DFT results

- ZnTe:As ([As] = 10^18.3 cm⁻³, growth temperature 900 °C, anion share 0.25): HSE (33% exact exchange) defect energies in mass action (remark: in holes, at the solubility limit) base-10 logarithm of the doping limit per cm³ 19.56
- scandium-doped 4H-SiC with a doping concentration of 10^16.7 cm⁻³, grown at 1550 °C, an anion share of 1 and a hydrogen pressure of 10^−1 bar: VASP (PBEsol) (remark: hydrogen from H2 or its compound with the anion, whichever gives it the lower chemical potential; in holes, at the solubility limit) base-10 logarithm of the doping limit per cm³ 14.85